Calculated properties

Calculations on interstitial N at the I2 stacking fault on (0001) in Ru [P63/mmc] with RPBE on r2SCAN geometries (remark: not checked against measurements) yield a defect–fault interaction energy at the energetically preferred fault site, negative if attractive of -1.623 eV.
With r2SCAN (VASP), we obtain for substitutional Al on the Si site at the (4,4) quadruple Shockley stacking fault on the (0001) plane in SiC [P63mc] (4H polytype, Zhdanov notation read towards the Si face, charge state -1) (remark: not checked against measurements; uncertain by about 0.01 eV from the potential step across the fault) a segregation energy (on the site nearest the fault plane, negative if bound, from the bulk's hexagonal site, from the side of the polar fault on which the guest's energy is lower) of 0.131 eV.
With HSE06 on r2SCAN geometries (VASP), we obtain for Ti_Ge at the (111) intrinsic stacking fault in Ge [Fd-3m] (defect charge of 0) (remark: not checked against measurements) a segregation energy at the site closest to the fault plane (negative = bound) of -0.149 eV.
Calculations on the Rh vacancy at the top of the slip by 1/6[11-2] on (111) in Rh [Fm-3m] with r2SCAN meta-GGA (remark: not checked against measurements) yield a segregation energy at the site closest to the fault plane (negative = bound) of -0.133 eV.